| Crystal | Symmetry | Functional | Cell parameter a [angstrom] | Cell length c [angstrom] | Theoretical density [g/cm3] | Mean nearest-neighbour distance [angstrom] | Shortest interatomic distance involving V [angstrom] | experiment |
|---|---|---|---|---|---|---|---|---|
| WC-type VN | P$\bar{6}$m2 | DFT (PBE) | 2.740 | 2.646 | 6.272 | 2.062 | 2.062 | VN (Fm-3m): density = 6 g/cm³ |